First-principles data

DFT-LDA run on MnNi2Au (Pmm2) finished: density of states within about 0.2 eV of the Fermi level = 0.991 states/eV per atom, mean Fermi velocity = 2.296 10⁵ m/s, spin polarisation near the Fermi level = -46.69 %, largest spin moment on one atom = 3.588 μB
LAK run on PdCoAl₄ (R-3m), at 10 GPa finished: density of states within about 0.2 eV of the Fermi level = 0.420 states/eV per atom
GGA-PBEsol run on NiAs-type CrSb (P63/mmc), no spin finished: density of states within about 0.2 eV of the Fermi level = 1.079 states/eV per atom, Drude plasma energy (mean over directions) = 3.187 eV, Drude plasma energy (in the basal plane) = 2.318 eV, Drude plasma energy (along c) = 4.440 eV, resistivity times mean free path, ρλ (mean over directions) = 14.59 10⁻¹⁶ Ω m², resistivity times mean free path, ρλ (in the basal plane) = 30.34 10⁻¹⁶ Ω m²
DFT-LDA run on ordered CoBr₁.₅I₀.₅ (P-6m2) finished: density of states within about 0.2 eV of the Fermi level = 1.663 states/eV per atom, spin polarisation near the Fermi level = -71.43 %, largest spin moment on one atom = 1.099 μB
PBE+D3(BJ) run on TaWS4 (P-6m2), +2% biaxial strain in the (0001) plane finished: density of states within about 0.2 eV of the Fermi level = 0.398 states/eV per atom, energy relative to the unstrained cell = 11.92 meV/atom, mean in-plane stress, positive in tension = 5.277 GPa
r2SCAN meta-GGA run on Ti₂AuCuSi₄ (P-4m2), at 15 GPa finished: density of states within about 0.2 eV of the Fermi level = 0.405 states/eV per atom
WC run on InAl₂ (Cmcm) finished: density of states within about 0.2 eV of the Fermi level = 0.421 states/eV per atom
AM05 run on TaWMoRu (F-43m) finished: density of states within about 0.2 eV of the Fermi level = 0.751 states/eV per atom, mean Fermi velocity = 4.036 10⁵ m/s
GGA-PBEsol run on FeCoSi4 (R-3m) finished: density of states within about 0.2 eV of the Fermi level = 0.601 states/eV per atom
GGA-PBE run on α-NiS (P6₃/mmc) finished: density of states within about 0.2 eV of the Fermi level = 0.668 states/eV per atom, mean Fermi velocity = 3.309 10⁵ m/s
r2SCAN meta-GGA run on Cu3Au5 (I4/mmm) finished: density of states within about 0.2 eV of the Fermi level = 0.282 states/eV per atom
SCAN run on Ti₂PtZn (P4/mmm) finished: density of states within about 0.2 eV of the Fermi level = 0.915 states/eV per atom, mean Fermi velocity = 3.141 10⁵ m/s
LAK run on Ca₂HgSb (Fm-3m), +2% biaxial strain in the (111) plane finished: density of states within about 0.2 eV of the Fermi level = 0.736 states/eV per atom, mean Fermi velocity = 5.706 10⁵ m/s
GGA-PBE run on ordered Ta₀.₅Nb₀.₅As₀.₅P₀.₅ (Imm2) (remark: doubtful: the average over energy may be far from the value at the Fermi level itself, and can even change the other way) finished: density of states within about 0.2 eV of the Fermi level = 0.170 states/eV per atom
GGA-PBE run on HgBiO2 (P4mm), at 8 GPa finished: density of states within about 0.2 eV of the Fermi level = 0.901 states/eV per atom, mean Fermi velocity = 1.808 10⁵ m/s
TPSS run on Hf₂Zr₂NbC₃N₂ (Imm2), -4.5% biaxial strain in the (100) plane finished: density of states within about 0.2 eV of the Fermi level = 0.242 states/eV per atom
DFT-LDA run on AlCu (P-6m2) finished: density of states within about 0.2 eV of the Fermi level = 0.235 states/eV per atom
GGA-PBEsol run on NiO, 2D sheet, -1.2% uniaxial strain in its plane, at right angles to a shortest lattice vector finished: density of states within about 0.2 eV of the Fermi level = 0.719 states/eV per atom, spin polarisation near the Fermi level = -35.21 %, largest spin moment on one atom = 0.826 μB, energy relative to the unstrained cell = 2.207 meV/atom, uniaxial stress, positive in tension = -1.419 N/m
optB88-vdW run on Cu2NiSn (Fm-3m) finished: density of states within about 0.2 eV of the Fermi level = 0.442 states/eV per atom, mean Fermi velocity = 7.289 10⁵ m/s
rVV10 run on GeSc₂Se₂Te₂ (R3m), +3% biaxial strain in the (0001) plane, other dimensions held finished: density of states within about 0.2 eV of the Fermi level = 0.252 states/eV per atom, mean in-plane stress, positive in tension = 2.748 GPa
GGA-PBEsol run on Mn₂CoNiAs₂ (R3m), at 6 GPa finished: density of states within about 0.2 eV of the Fermi level = 0.365 states/eV per atom, spin polarisation near the Fermi level = 100 %, largest spin moment on one atom = 3.286 μB
DFT-LDA run on NbTiSe3Te (P3m1) finished: density of states within about 0.2 eV of the Fermi level = 0.881 states/eV per atom
DFT-LDA run on Ge4O5 (I4/m) (remark: doubtful: it relaxed to a cell whose proportions differ from the given one's by over 8%) finished: density of states within about 0.2 eV of the Fermi level = 0.193 states/eV per atom
rev-vdW-DF2 run on ordered FeSe₀.₅Te₀.₅ (P4mm), -1.2% biaxial strain in the (001) plane finished: density of states within about 0.2 eV of the Fermi level = 0.737 states/eV per atom, mean Fermi velocity = 2.721 10⁵ m/s, spin polarisation near the Fermi level = 1.90 %, largest spin moment on one atom = 1.770 μB, energy relative to the unstrained cell = 2.872 meV/atom, mean in-plane stress, positive in tension = -2.068 GPa